DFT results

Crystal; Space group; System; Method; Remark; Result
IrPt2Ru3Sn3Ti3; Imm2; +1.5% [100] uniaxial strain; r2SCAN; doubtful: the average over energy may be far from the value at the Fermi level itself, and can even change the other way; near-Fermi-level density of states (DOS, window half-width ≈ 0.4 eV) 0.326 states/eV per atom
WMo4Si3; I4/mcm; -; mBEEF; -; near-Fermi-level density of states (DOS, window half-width ≈ 0.4 eV) 0.632 states/eV per atom
Al3CoIrNiZr3; P-62m; -; LDA; -; near-Fermi-level density of states (DOS, window half-width ≈ 0.4 eV) 0.535 states/eV per atom
Cr3NPt; P-4m2; -; PBEsol; -; "near-Fermi-level density of states (DOS, window half-width ≈ 0.4 eV) 1.042 states/eV per atom; maximum spin magnetic moment on a single atom 1.145 Bohr magnetons"
Ta3Nb2CrC6; P3m1; -4.5% uniaxial strain along [1-100]; r2SCAN; -; "near-Fermi-level density of states (DOS, window half-width ≈ 0.4 eV) 0.312 states/eV per atom; degree of spin polarisation around E_F 3.59 %; maximum spin magnetic moment on a single atom 2.105 Bohr magnetons"
CuFeNi2Pt; Cm; R3m-type order, 20% pairs of dissimilar atoms; PBEsol; -; "near-Fermi-level density of states (DOS, window half-width ≈ 0.4 eV) 1.167 states/eV per atom; degree of spin polarisation around E_F -48.86 %; maximum spin magnetic moment on a single atom 2.654 Bohr magnetons; ΔE relative to the Pm ordered structure (47% unlike pairs) 18.35 meV/atom"
CoPdSi2Zr; C2; -; PBEsol; -; "near-Fermi-level density of states (DOS, window half-width ≈ 0.4 eV) 0.614 states/eV per atom; ΔE vs. I-4m2 order -25.69 meV/atom"
TaV4Zr; Pmma; -; r2SCAN; -; near-Fermi-level density of states (DOS, window half-width ≈ 0.4 eV) 1.510 states/eV per atom
trüstedtite (trinickel tetraselenide); -; +1.5% (001) biaxial strain; HSE06; -; "near-Fermi-level density of states (DOS, window half-width ≈ 0.4 eV) 0.431 states/eV per atom; strain energy E_s 3.536 meV/atom; average in-plane stress (tensile positive) 2.230 GPa"
carbon dioxide; Fm-3m; -; rVV10; -; "near-Fermi-level density of states (DOS, window half-width ≈ 0.4 eV) 0.800 states/eV per atom; ΔE (vs. R-3c phase) 3539 meV/atom"
C10H6As4O4; Fmmm; -1.2% (001) biaxial strain; rVV10; -; "near-Fermi-level density of states (DOS, window half-width ≈ 0.4 eV) 0.070 states/eV per atom; strain energy E_s 0.161 meV/atom; average in-plane stress (tensile positive) -0.153 GPa"
Ga4HgInSe8; P-42m; -; PBEsol; -; near-Fermi-level density of states (DOS, window half-width ≈ 0.4 eV) 0.289 states/eV per atom